| compound | symmetry | system | functional | cell volume per atom [A^3/atom] |
|---|---|---|---|---|
| SnIr2O6 | C2/m | no spin | r2SCAN+rVV10 | 11 |
| SrScO2 | R-3m | - | DFT (r2SCAN) | 13 |
| DyMn3Si | P4/nmm | - | DFT (r2SCAN) | 17 |
| Sc2Co3Ni5 | C2/m | - | DFT (r2SCAN) | 13 |
| F7 Pd1 Sc1 Zn1 | P-1, #2 | - | DFT (r2SCAN) | 13 |
| Fe1 Li16 Nb1 O41 Si8 Ti6 | Pm, #6 | - | DFT (r2SCAN) | 10 |
| H7 Sr1 Ta2 | Fd-3m, #227 | - | DFT (r2SCAN) | 9 |
| In3 Ni2 Sc4 Si1 | Pmm2, #25 | - | DFT (r2SCAN) | 19 |